At the r2SCAN meta-GGA level, MgPdRh2O6 (Cmmm) shows a number of electrons in occupied 4d states per Pd atom of 8.4, a band center ε_4d − E$_{F}$ of occupied Pd states of -2.84 eV, a number of electrons in occupied 4d states per Rh atom of 7.0, a band center ε_4d − E$_{F}$ of occupied Rh states of -3.03 eV, a number of electrons in occupied 2p states per O atom of 4.9 and a band center ε_2p − E$_{F}$ of occupied O states of -4.12 eV.
At the r2SCAN meta-GGA level, L12 Pt$_{3}$Tm shows a number of electrons in occupied 5d states per Tm atom of 2.2, a band center ε_5d − E$_{F}$ of occupied Tm states of -3.45 eV, a number of electrons in occupied 5d states per Pt atom of 9.0 and a band center ε_5d − E$_{F}$ of occupied Pt states of -3.13 eV.
At the r2SCAN+rVV10 shifted to the HSE06 gap level, CmH$_{2}$Cl (P$\bar{3}$m1) shows a refractive index in the long-wavelength limit of 2.20, an electronic dielectric constant of 4.83, a real refractive index (589 nm) of 2.29, a long-wavelength refractive-index anisotropy of 0.148, a birefringence (λ = 589 nm) of 0.187 and an Abbe's number of 15.
According to r2SCAN meta-GGA, Ta$_{4}$Rh$_{5}$In intermetallic (P4/mmm) has a bare conduction-electron plasma energy E$_{p}$ of 5.92 eV, a minimum unscreened ħω_p over polarizations of 5.41 eV, a lowest plasmon energy of 14.23 eV, a solar absorptance α$_{s}$ (opaque) of 38 %, a fraction of daylight transmitted by a 10-nm-thick film of 17 % and a hyperbolic window width of 0.00 eV.